First-principles data

- Fe2CoNi2 (I4mm), (110) surface, 6.9 Å film: PBEsol surface energy 2.75 J/m2
- stannic sulfide (Pa-3), (110) surface plane, film thickness 9.0 Å: PW91 (remark: doubtful: it includes the strain energy of another functional's geometry) surface energy -0.09 J/m2
- TaNbCN (Cm), (010) surface plane, film thickness 7.5 Å: PBE surface energy 2.76 J/m2
- magnesium metasilicate (C2/m), (100) surface plane, film thickness 20.7 Å: MACE-MPA-0 (machine-learned potential) surface energy 0.86 J/m2
- metallic silver (R-3m), (10-11) surface plane, film thickness 12.3 Å: PET-MAD-S 1.6 (machine-learned potential) surface energy 0.96 J/m2; vs experimental value: Ag (Fm-3m): mean surface energy 1.14 J/m²
- PdPb<sub>2</sub> (I4/mcm), (101) surface plane, film thickness 11.1 Å: PBEsol surface energy 0.63 J/m2
- Co<sub>2</sub>NiSi<sub>6</sub> (P-3m1), (11-20) surface plane, film thickness 7.5 Å: PBE (remark: doubtful: it includes the strain energy of another functional's geometry) surface energy 1.56 J/m2
- 1T-palladium ditelluride, (10-10) surface plane, film thickness 17.7 Å: PBE surface energy 0.38 J/m2